Computed values

Rb2Sc2P2S (I4/mmm) was studied in PET-MAD-S 1.6 (machine-learned potential), where its G_VRH equals 21.47 GPa, its isotropic Young's modulus in the Voigt–Reuss–Hill (VRH) scheme equals 52.75 GPa, its elastic stiffness constant C11 equals 119.0 GPa, its elastic stiffness constant C12 equals 20.56 GPa, its elastic stiffness constant C13 equals 5.28 GPa and its elastic stiffness constant C33 equals 38.41 GPa. Within PET-OMat-S (machine-learned potential), Zr3SiP (Cmcm) is found to have a G_VRH of 36.76 GPa, an isotropic Young's modulus in the Voigt–Reuss–Hill (VRH) scheme of 99.22 GPa, a Voigt-Reuss-Hill Poisson ratio ν_VRH of 0.350, a longitudinal sound velocity v_l (polycrystalline) of 5.345 km/s, a polycrystalline transverse sound velocity of 2.569 km/s and a Debye temperature from elastic constants of 317.6 K. Within DFT (PBEsol), tetragonal Lu2Ge2O7 is found to have a G_VRH of 64.49 GPa, an isotropic Young's modulus in the Voigt–Reuss–Hill (VRH) scheme of 169.4 GPa, an elastic stiffness constant C11 of 272.1 GPa, an elastic stiffness constant C12 of 90.51 GPa and an elastic stiffness constant C13 of 89.44 GPa. Ca2PtNi3 (R-3m) was studied in MACE-MPA-0 (machine-learned potential), where its G_VRH equals 47.25 GPa, its isotropic Young's modulus in the Voigt–Reuss–Hill (VRH) scheme equals 121.5 GPa, its elastic stiffness constant C11 equals 159.3 GPa, its elastic stiffness constant C12 equals 59.85 GPa, its elastic stiffness constant C13 equals 63.83 GPa and its elastic stiffness constant C33 equals 154.5 GPa. ScNi2TaO6 (R3) was studied in DFT (r2SCAN), where its G_VRH equals 81.87 GPa, its isotropic Young's modulus in the Voigt–Reuss–Hill (VRH) scheme equals 215.2 GPa, its elastic stiffness constant C11 equals 302.5 GPa, its elastic stiffness constant C12 equals 143.6 GPa and its elastic stiffness constant C13 equals 140.6 GPa. Within DFT (PBEsol), Mg2Zn4SeTe5 (P3m1) (on the lattice of Cd2Zn4SeTe5) is found to have a G_VRH of 17.94 GPa, an isotropic Young's modulus in the Voigt–Reuss–Hill (VRH) scheme of 47.45 GPa, an elastic stiffness constant C11 of 72.58 GPa, an elastic stiffness constant C12 of 30.50 GPa and an elastic stiffness constant C13 of 27.80 GPa. Within PET-OMat-S (machine-learned potential), Hf2WRu3Si3 (Amm2) is found to have a G_VRH of 93.71 GPa, an isotropic Young's modulus in the Voigt–Reuss–Hill (VRH) scheme of 245.0 GPa, a Voigt-Reuss-Hill Poisson ratio ν_VRH of 0.307, a longitudinal sound velocity v_l (polycrystalline) of 5.458 km/s, a polycrystalline transverse sound velocity of 2.880 km/s and a Debye temperature from elastic constants of 387.3 K. spinel CdAl2O4 (P = 4 GPa) was studied in DFT (PBEsol), where its G_VRH equals 68.63 GPa, its isotropic Young's modulus in the Voigt–Reuss–Hill (VRH) scheme equals 185.2 GPa, its elastic stiffness constant C11 equals 256.6 GPa, its elastic stiffness constant C12 equals 178.5 GPa and its elastic stiffness constant C44 equals 100.0 GPa. WTiO4 (Pnna) was studied in CHGNet 0.3.0 (machine-learned potential), where its G_VRH equals 57.72 GPa, its isotropic Young's modulus in the Voigt–Reuss–Hill (VRH) scheme equals 156.0 GPa, its highest Γ-point phonon frequency of the simulation cell equals 645.1 1/cm, its Voigt-Reuss-Hill Poisson ratio ν_VRH equals 0.351, its longitudinal sound velocity v_l (polycrystalline) equals 5.716 km/s and its polycrystalline transverse sound velocity equals 2.739 km/s. Within SevenNet-0+D3(BJ) (machine-learned potential), Cu2MnTiS4 (Fmm2) (in the Cu2MnZrS4 lattice) is found to have a G_VRH of 17.53 GPa, an isotropic Young's modulus in the Voigt–Reuss–Hill (VRH) scheme of 47.93 GPa, a Voigt-Reuss-Hill Poisson ratio ν_VRH of 0.367, a longitudinal sound velocity v_l (polycrystalline) of 4.667 km/s, a polycrystalline transverse sound velocity of 2.141 km/s and a Debye temperature from elastic constants of 267.1 K. Fe5Pt2PdNi2 (P4/mmm) was studied in MACE-MPA-0 (machine-learned potential), where its G_VRH equals 84.13 GPa, its isotropic Young's modulus in the Voigt–Reuss–Hill (VRH) scheme equals 220.5 GPa, its elastic stiffness constant C11 equals 317.5 GPa, its elastic stiffness constant C12 equals 83.47 GPa, its elastic stiffness constant C13 equals 164.2 GPa and its elastic stiffness constant C33 equals 295.3 GPa. Within r2SCAN+D3(BJ), CBrN (R3m) (in the CIN lattice) is found to have a G_VRH of 2.66 GPa, an isotropic Young's modulus in the Voigt–Reuss–Hill (VRH) scheme of 6.04 GPa, an elastic stiffness constant C11 of 3.26 GPa, an elastic stiffness constant C12 of 0.33 GPa and an elastic stiffness constant C13 of -1.12 GPa. Within PET-MAD-S 1.6 (machine-learned potential), Sr2SH2 (P-3m1) is found to have a G_VRH of 35.12 GPa, an isotropic Young's modulus in the Voigt–Reuss–Hill (VRH) scheme of 83.68 GPa, an elastic stiffness constant C11 of 89.35 GPa, an elastic stiffness constant C12 of 21.14 GPa, an elastic stiffness constant C13 of 23.89 GPa and an elastic stiffness constant C33 of 89.98 GPa. Mg2CrN3 (C2/c) was studied in DFT (r2SCAN), where its G_VRH equals 76.78 GPa, its isotropic Young's modulus in the Voigt–Reuss–Hill (VRH) scheme equals 198.4 GPa, its largest atomic spin magnetic moment equals 1.025 μ_B, its Voigt-Reuss-Hill Poisson ratio ν_VRH equals 0.292, its longitudinal sound velocity v_l (polycrystalline) equals 8.538 km/s and its polycrystalline transverse sound velocity equals 4.625 km/s. Within PET-OMat-S (machine-learned potential), AgSbSe2 (R-3m) is found to have a G_VRH of 18.87 GPa, an isotropic Young's modulus in the Voigt–Reuss–Hill (VRH) scheme of 50.98 GPa, an elastic stiffness constant C11 of 89.75 GPa, an elastic stiffness constant C12 of 45.35 GPa, an elastic stiffness constant C13 of 45.08 GPa and an elastic stiffness constant C33 of 67.35 GPa. KSc2I6 (P-31m) was studied in PET-OMat-S (machine-learned potential), where its G_VRH equals 5.49 GPa, its isotropic Young's modulus in the Voigt–Reuss–Hill (VRH) scheme equals 13.92 GPa, its elastic stiffness constant C11 equals 22.19 GPa, its elastic stiffness constant C12 equals 7.32 GPa, its elastic stiffness constant C13 equals 4.61 GPa and its elastic stiffness constant C33 equals 15.20 GPa. MgPb2SSe2 (Cmc21) was studied in PET-OMat-S (machine-learned potential), where its G_VRH equals 13.43 GPa, its isotropic Young's modulus in the Voigt–Reuss–Hill (VRH) scheme equals 34.07 GPa, its Voigt-Reuss-Hill Poisson ratio ν_VRH equals 0.269, its longitudinal sound velocity v_l (polycrystalline) equals 2.627 km/s, its polycrystalline transverse sound velocity equals 1.478 km/s and its Debye temperature from elastic constants equals 160.6 K. Within PET-OMat-S (machine-learned potential), RuNi3Co2 (P3m1) is found to have a G_VRH of 101.4 GPa, an isotropic Young's modulus in the Voigt–Reuss–Hill (VRH) scheme of 259.9 GPa, an elastic stiffness constant C11 of 365.9 GPa, an elastic stiffness constant C12 of 140.1 GPa, an elastic stiffness constant C13 of 102.2 GPa and an elastic stiffness constant C33 of 371.8 GPa. Within MACE-MPA-0 (machine-learned potential), ZrWNbC3 (P3m1) is found to have a G_VRH of 164.3 GPa, an isotropic Young's modulus in the Voigt–Reuss–Hill (VRH) scheme of 423.4 GPa, an elastic stiffness constant C11 of 525.2 GPa, an elastic stiffness constant C12 of 198.1 GPa, an elastic stiffness constant C13 of 258.1 GPa and an elastic stiffness constant C33 of 534.0 GPa. CsRb2TcO4 (I-4) was studied in PET-OMat-S (machine-learned potential), where its G_VRH equals 8.00 GPa, its isotropic Young's modulus in the Voigt–Reuss–Hill (VRH) scheme equals 21.84 GPa, its elastic stiffness constant C11 equals 55.69 GPa, its elastic stiffness constant C12 equals 19.90 GPa, its elastic stiffness constant C13 equals 20.90 GPa and its elastic stiffness constant C33 equals 25.83 GPa. Sc5Bi (Cmmm) was studied in PET-MAD-S 1.6 (machine-learned potential), where its G_VRH equals 34.26 GPa, its isotropic Young's modulus in the Voigt–Reuss–Hill (VRH) scheme equals 86.23 GPa, its Voigt-Reuss-Hill Poisson ratio ν_VRH equals 0.259, its longitudinal sound velocity v_l (polycrystalline) equals 4.610 km/s, its polycrystalline transverse sound velocity equals 2.630 km/s and its Debye temperature from elastic constants equals 300.7 K. Within MACE-MPA-0 (machine-learned potential), BaAu5Zn (I-4m2) is found to have a G_VRH of 14.43 GPa, an isotropic Young's modulus in the Voigt–Reuss–Hill (VRH) scheme of 40.89 GPa, an elastic stiffness constant C11 of 95.46 GPa, an elastic stiffness constant C12 of 90.93 GPa, an elastic stiffness constant C13 of 56.30 GPa and an elastic stiffness constant C33 of 142.2 GPa. Within MACE-MPA-0 (machine-learned potential), CdB2O4 (Cccm) is found to have a G_VRH of 53.99 GPa, an isotropic Young's modulus in the Voigt–Reuss–Hill (VRH) scheme of 140.4 GPa, a Voigt-Reuss-Hill Poisson ratio ν_VRH of 0.300, a longitudinal sound velocity v_l (polycrystalline) of 6.277 km/s, a polycrystalline transverse sound velocity of 3.353 km/s and a Debye temperature from elastic constants of 521.4 K. Within DFT (r2SCAN), La2Hf2O7 (C2/m) is found to have a G_VRH of 25.02 GPa, an isotropic Young's modulus in the Voigt–Reuss–Hill (VRH) scheme of 69.73 GPa, a Voigt-Reuss-Hill Poisson ratio ν_VRH of 0.393, a longitudinal sound velocity v_l (polycrystalline) of 4.759 km/s and a polycrystalline transverse sound velocity of 1.996 km/s. Within DFT (PBEsol), BaSe (P63/mmc) is found to have a G_VRH of 20.26 GPa, an isotropic Young's modulus in the Voigt–Reuss–Hill (VRH) scheme of 51.79 GPa, an elastic stiffness constant C11 of 57.78 GPa, an elastic stiffness constant C12 of 29.28 GPa and an elastic stiffness constant C13 of 22.80 GPa. Within PET-MAD-S 1.6 (machine-learned potential), NaLiRaSnS4 (I-4) is found to have a G_VRH of 16.69 GPa, an isotropic Young's modulus in the Voigt–Reuss–Hill (VRH) scheme of 43.08 GPa, an elastic stiffness constant C11 of 66.93 GPa, an elastic stiffness constant C12 of 20.86 GPa, an elastic stiffness constant C13 of 24.77 GPa and an elastic stiffness constant C33 of 41.06 GPa. Within PET-OMat-S+D3(BJ) (machine-learned potential), Ag2ZnSiTe4 (I-4) (on the lattice of Na2ZnSiTe4) is found to have a G_VRH of 7.35 GPa, an isotropic Young's modulus in the Voigt–Reuss–Hill (VRH) scheme of 19.81 GPa, an elastic stiffness constant C11 of 50.00 GPa, an elastic stiffness constant C12 of 12.26 GPa, an elastic stiffness constant C13 of 14.69 GPa and an elastic stiffness constant C33 of 23.80 GPa. La2NOCl (P3m1) (on the lattice of Ac2NOCl) was studied in DFT (r2SCAN), where its G_VRH equals 21.44 GPa, its isotropic Young's modulus in the Voigt–Reuss–Hill (VRH) scheme equals 53.10 GPa, its elastic stiffness constant C11 equals 81.02 GPa, its elastic stiffness constant C12 equals 30.75 GPa and its elastic stiffness constant C13 equals 10.90 GPa. Within PET-OMat-S (machine-learned potential), Cu4Ru2NiAl9 (P4mm) is found to have a G_VRH of 28.65 GPa, an isotropic Young's modulus in the Voigt–Reuss–Hill (VRH) scheme of 79.97 GPa, an elastic stiffness constant C11 of 217.2 GPa, an elastic stiffness constant C12 of 58.55 GPa, an elastic stiffness constant C13 of 116.2 GPa and an elastic stiffness constant C33 of 139.3 GPa. Within MACE-MPA-0 (machine-learned potential), AlZn2SbO6 (R3) is found to have a G_VRH of 87.81 GPa, an isotropic Young's modulus in the Voigt–Reuss–Hill (VRH) scheme of 227.7 GPa, an elastic stiffness constant C11 of 336.2 GPa, an elastic stiffness constant C12 of 146.6 GPa, an elastic stiffness constant C13 of 110.9 GPa and an elastic stiffness constant C33 of 281.7 GPa. Within MACE-MPA-0 (machine-learned potential), Tl4MoS4 (P-43m) is found to have a G_VRH of 1.33 GPa, an isotropic Young's modulus in the Voigt–Reuss–Hill (VRH) scheme of 3.89 GPa, an elastic stiffness constant C11 of 20.72 GPa, an elastic stiffness constant C12 of 13.96 GPa, an elastic stiffness constant C44 of 0.63 GPa and a Voigt-Reuss-Hill Poisson ratio ν_VRH of 0.460. Within PET-OMat-S (machine-learned potential), TiPdNi2Ge2 (P4mm) is found to have a G_VRH of 48.86 GPa, an isotropic Young's modulus in the Voigt–Reuss–Hill (VRH) scheme of 132.3 GPa, an elastic stiffness constant C11 of 183.8 GPa, an elastic stiffness constant C12 of 126.9 GPa, an elastic stiffness constant C13 of 128.4 GPa and an elastic stiffness constant C33 of 239.6 GPa.